First-principles data

According to r2SCAN, WGeSi in P4/nmm has a D<sub>calc</sub> of 10.50 g/cc, an energy relative to competing phases of 14 meV per atom, an atomization energy per atom of 5.65 eV/atom and a total density of states (TDOS) at E<sub>F</sub> of 0.11 per eV per atom.
At the r2SCAN level, BeMg<sub>5</sub>P<sub>4</sub> in P-3m1 shows a D<sub>calc</sub> of 2.32 g/cc, an energy relative to competing phases of 83 meV per atom and an atomization energy per atom of 3.27 eV/atom.